First-principles data

MS-B86bl run on Na2HfF6 (P-31m) finished: ΔE_f = -3.29 eV per atom
GGA-PBEsol run on In2AsPO6 (R3m, no. 160) finished: ΔE_f = -1.51 eV per atom
r²SCAN run on IrCu8 (I4/mmm, no. 139) finished: ΔE_f = 0.04 eV per atom
vdW-DF-cx run on Ni3Ge (P6_3/mmc, no. 194) (remark: doubtful: it includes the strain energy of another functional's geometry) finished: ΔE_f = -0.30 eV per atom; vs measured: Ni3Ge (Pm-3m): formation enthalpy = -117 kJ/mol